AlEt3 adsorbed on GaN(0001), with NH2 on three in four of the top Ga atoms and NH3 on the rest, coverage 0.95 per nm², intact by r2SCAN+rVV10 (remark: the slab has an unscreened polarization field) → shortest bond length between an Al atom of the adsorbate and an N atom of the surface 2.10 angstrom, largest-magnitude change in Al-C bond length on adsorption (signed) 0.038 angstrom